First-principles data

r²SCAN predicts that a Zn atom (neighbours O at 1.95, 1.96 and 1.97 Å; nearest metal Ga at 2.68 Å; 4.86 Å from the defect) at an O vacancy holding one H (charge 0; as H on metal; the missing O was bonded to 1 Ga and 2 Zn; nearest metals Zn at 1.8 Å, Zn at 2.1 Å, Zn at 2.7 Å, Ga at 2.7 Å and Zn at 2.8 Å) in gallium zinc oxide (amorphous, 1 Ga per 5 Zn) (remark: a learned potential made the glass; this form is never the stable one in HSE06) has a l = 0 component of the spin population in the atom's PAW augmentation sphere of 0.057 electrons, an on-site p spin magnetisation within the PAW radius of 0.052 electrons and a d-projected spin population within the atomic PAW sphere of 0.006 electrons.